wurtzite magnesium monosulfide (space group No. 186), (10$\bar{1}$0) slab, thickness t = 13.9 Å / HSE06@PBE / E$_{vac}$ − E$_{VBM}$ 7.08 eV
GeSb$_{2}$Se$_{2}$Te$_{2}$, neutral Vac$_{Se}$ center (next to 3 Sb) in a sheet, supercell size: 28 atoms / rVV10 (remark: doubtful) / electron affinity (EA) 5.64 eV